Computed values

[r²SCAN+rVV10] short-circuited TaN(111)/Hf0.5Zr0.5O2(001)/TaN(111) capacitor with a polar Pca2_1 film and Ta-terminated electrodes, 8 cation planes across the film, ordered alloy, misfit taken up by straining the rock-salt TaN, abrupt single-domain approximation, P measured from cubic fluorite, 1/2 O inserted per terminal cation at the top interface, downward polarization (remark: not checked against measurements): average out-of-plane polar cation–anion displacement in the bulk = 0.29 Å
[r²SCAN+rVV10] a shorted capacitor of wurtzite AlN (0001) between Pt(111) electrodes, 8 cation planes thick, fcc Pt strained to fit the film, abrupt single-domain model, with 1/3 H added for each outermost cation at its top interface, polarized toward the top interface (remark: not checked against measurements): average out-of-plane polar cation–anion displacement in the bulk = 0.59 Å
[r²SCAN+rVV10] a shorted capacitor of polar (Pca21) Hf0.5Zr0.5O2 (001) between N-ended TiN(111) electrodes, 8 cation planes thick, ordered alloy, rock-salt TiN strained to fit the film, abrupt single-domain model, polarization counted from cubic fluorite, with 1/2 H added for each outermost cation at its top interface, polarized toward the top interface (remark: not checked against measurements): average out-of-plane polar cation–anion displacement in the bulk = 0.29 Å
[r²SCAN+rVV10] (0001)-oriented wurtzite ZnO between short-circuited (110)-oriented IrAl electrodes, 8 cation layers thick, CsCl-type IrAl strained to match the film, abrupt interfaces, single domain (remark: not checked against measurements): average out-of-plane polar cation–anion displacement in the bulk = 0.63 Å